Calculated properties

* gaseous Ga(OH)(Me-amd)2, name: bis(N,N'-dimethylacetamidinato)(hydroxo)gallium: ωB97M-V without VV10//ωB97X-D3(BJ) magnitude of the dipole moment 4.03 D
* gaseous Rh(cyclo[C(CH2CH2)CHCHCHCH])(CO)2: ωB97X-D3(BJ) permanent electric dipole moment (μ) 2.63 D
* gaseous GaC9H22NO2, the monomer of Ga2(C7H16NO2)2(Me)4 (C7H16NO2 has SMILES COCCNCC(C)(C)[O-]), derived from a hypothetical crystal (space group P-1, 2 formula units per primitive cell) with the packing of the Al analogue: rev-vdW-DF2 net dipole moment 6.05 D
* gaseous Sc(Me-amd)(NH2NH)Cp, Me-amd: N,N'-dimethylacetamidinate: ωB97X-D3(BJ) permanent electric dipole moment (μ) 2.28 D
* gaseous Os(cod)(C7H5F3) (C7H5F3 has SMILES FC(F)(F)c1ccccc1), from the crystal with space group P212121, 4 formula units per primitive cell, hypothetical packing copied from the Ru analogue: rev-vdW-DF2 net dipole moment 3.13 D, average Os–C bond length 2.211 Å
* gaseous Zr((CH3)3CNH)F3: ωB97X-D3(BJ) permanent electric dipole moment (μ) 3.39 D
* gaseous Y(C10H10F7O2)3(bipy) (C10H10F7O2 has SMILES CC(C)(C)C(=O)C=C([O-])C(F)(F)C(F)(F)C(F)(F)F), derived from a hypothetical crystal (space group P21/c, 4 formula units per primitive cell) with the packing of the Dy analogue: rev-vdW-DF2 net dipole moment 9.08 D, average Y–O bond length 2.315 Å, average Y–N bond length 2.539 Å
* gaseous HgC10H20N2S4, the monomer of Hg2(S2CNEt2)4, from the P21/c structure with 2 formula units per primitive unit cell: rev-vdW-DF2 net dipole moment 0.04 D